Computed values

Formula & Symmetry & Case & Functional & Inverse hole lifetime due to polar phonons in the impurity-free crystal at room temperature [per ps] & p-type Seebeck coefficient S (10¹⁹ cm⁻³, 300 K, AMSET) [uV/K] \\
\hline
cubic Ge6Sn17 & I-43m & temperature: 300, bands: hse06, carriers: holes, doping: 19 & AMSET without the carriers' screening of phonons (r²SCAN's bands fitted to HSE06's, with spin-orbit coupling) & 1.8 & 393 \\